Simulation summary

C dangling bond (backed by three Si, a C adatom over a second-layer C) with added Cl near the interface of SiO2 on the polar faces of 4H-SiC, depth 0.4 Å in a-SiO2 from interface 1, on Si-face 4H-SiC (0001) / hybrid DFT (HSE06) (remark: one site in one model; a metastable level; a lower structure may be missing; a nearby site is lower; a lower state of another sort isn't counted; this method missed its lab check) / transition level above valence band of 4H-SiC (+1/0): 0.12 eV
interstitial oxygen near the 4H-SiC(0001)/Al2O3 interface, 5.2 Å deep in amorphous Al2O3, counted from interface 2 (C face (000-1) of 4H-SiC), coordinated by 2 Al at charge 0, by 3 Al at charge -2 / hybrid DFT (HSE06) (remark: one site in one model; one charge is only metastable; its depth differs with its charge; this method missed its lab check) / transition level above valence band of 4H-SiC (-1/-2): -0.43 eV / transition level below conduction band of 4H-SiC (-1/-2): 3.57 eV / transition level above valence band of amorphous Al2O3 (-1/-2): 1.54 eV / transition level below conduction band of amorphous Al2O3 (-1/-2): 3.90 eV